DFT results

Task: estimate the DFT (r2SCAN) result for Sn$_{2}$SbTe$_{2}$ (space group #87).
Answer: E$_{f}$ -0.2 eV per atom

Task: estimate the hybrid DFT (HSE06) result for Al(SeO$_{3}$)F (space group #143).
Answer: calculated minimum direct band gap 6.66 eV

Q: What does DFT (PBE) give for TiVOs$_{2}$ (space group #225)?
A: The ρ is 13.95 g/cc, the energy relative to the most stable decomposition products is 28 meV per atom, the cohesive energy E$_{c}$ is 7.31 eV per atom and the density of states at the Fermi level is 0.93 per eV per atom.

Task: estimate the r2SCAN+rVV10 result for K5H2 (space group R-3m).
Answer: E$_{f}$ -0.1 eV per atom

Task: estimate the r2SCAN, of the electrons alone result for Cs2TlBi (space group Fm-3m).
Answer: birefringence magnitude 0.000 and optical refractive index 5.212

Q: What does DFT (r2SCAN) give for YAl2SbSe6 (space group Pm)?
A: The r2SCAN electronic dielectric constant is 7.09.

Task: estimate the DFT (r2SCAN) result for Pb$_{6}$O(BO$_{3}$)$_{3}$F (space group #57).
Answer: average volume per atom 16 Å3/atom

Q: What does DFT (r2SCAN) give for zinc nitrate (space group #205)?
A: The pressure derivative of the average refractive index (dn/dP) is 7.58 10⁻³ per GPa, the maximum stress-optic coefficient is 43.66 per TPa, the maximum acousto-optic figure of merit M$_{2}$ for longitudinal waves is 5.45 10⁻¹⁵ s³/kg and the max. Brillouin FOM (n⁷p²/ρv) is 170.8 10⁻⁹ m² s/kg.